V4AlC2 in Cmcm was studied in r2SCAN, where its C44 equals 90.9 GPa, its C55 equals 161 GPa and its C66 equals 191 GPa.

Sr2Sb2S5 in P21/c was studied in r2SCAN+rVV10, where its ΔE_hull equals 2 meV atom⁻¹, its E_coh equals 4.07 eV per atom, its ρ_calc equals 3.82 g/cm3 and its ΔHf (incl. SOC) equals -1.306 eV per atom.

CrRuRh4 in C2/m was studied in r2SCAN, where its magnetic moment per atom equals 0.18 μB/atom.

Within r2SCAN, Ca2IrPtZn in Imm2 is found to have a formation energy from the elements of -0.72 eV per atom.

YZrPt6 in P4/mmm was studied in r2SCAN, where its atomic volume equals 16.7 Å3/atom.

monoclinic gallium titanium selenide GaTiSe₃ in P2₁/m was studied in r2SCAN+rVV10, where its barycentre of the filled part of the Se 4p band referenced to the Fermi energy equals -3.36 eV.

Within r2SCAN+rVV10 shifted to the HSE06 gap, hexagonal Ba₃SbBO₃ in P6₃/mmc is found to have a theoretical absorption onset energy minus bandgap of 0.15 eV, a direct absorption onset at α = 10 μm⁻¹ of 2.72 eV, a direct-transition absorption coefficient α(589 nm) of 0.00 per μm and a theoretical maximum power conversion efficiency of a 0.5 μm thick solar cell from direct absorption of 11.9 %.

monoclinic SbBO₃ in C2/c was studied in r2SCAN+rVV10 shifted to the HSE06 gap, where its long-wavelength limit of the optical refractive index n∞ equals 1.90, its ion-clamped dielectric constant equals 3.61, its index of refraction at 589 nm equals 1.95, its long-wavelength Δn equals 0.086, its birefringence value (Δn) at λ = 589 nm equals 0.096 and its Abbe number equals 28.